Computed values

Q: What does DFT (PBE) give for HfMoN2 (#187)?
A: The average DOS within approximately ±0.2 eV of the Fermi level is 0.444 states/eV per atom and the ⟨vF⟩ is 4.426 10⁵ m/s.

Q: What does DFT (PBE) give for CoCu (#187)?
A: The net magnetic moment μ is 0.79 Bohr magnetons per atom.

Q: What does DFT (PBE) give for CoN (F-43m)?
A: The average DOS within approximately ±0.2 eV of the Fermi level is 0.738 states/eV per atom and the ⟨vF⟩ is 4.927 10⁵ m/s.

Q: What does DFT (PBE) give for ScAlO3 (R3c) (-0.8% biaxial strain in the (0001) plane)?
A: The calculated band gap is 4.95 eV.